Calculated properties

CsKLi2ZrSe4 (P2, no. 3), under uniaxial strain of -3% in the [100] direction by PBEsol -> cell volume per atom 29.2 A^3/atom
MgPtCuIn (F-43m) by HSE06 -> cell volume per atom 16.4 A^3/atom
AuInSn (F-43m, no. 216) by PBEsol+D3 -> near-Fermi-level density of states (DOS, window half-width ≈ 0.2 eV) 0.355 states/eV per atom, mean magnitude of the group velocity on the Fermi surface 10.90 10⁵ m/s
Pb3In2O5Se (P4/mmm, no. 123) by HSE12s -> computed energy band gap 0.69 eV
BaSrF4 (P4/nmm, no. 129), (2+2) SL by r2SCAN -> density 4.642 g/cm³, mean nearest-neighbor separation 2.579 Å, lattice constant a 4.223 Å, unit-cell edge length c 12.07 Å, mean interatomic distance between strontium and its 8 nearest neighbouring atoms 2.544 Å, mean interatomic distance between barium and its 8 nearest neighbouring atoms 2.648 Å
YCsO2 (P63/mmc, no. 194) by MACE-MPA-0 (machine-learned potential) -> cell volume per atom 21.4 A^3/atom
Fe2Al3 (P-3m1, no. 164), using the Fe2Ga3 cell parameters by MS-PBEl -> magnetic moment 0.79 μB per atom
TlGeP (P3m1, no. 156), using the AlGeP cell parameters by r2SCAN (remark: without LO-TO splitting) -> maximum zone-center phonon frequency (no LO-TO splitting) 451 cm⁻¹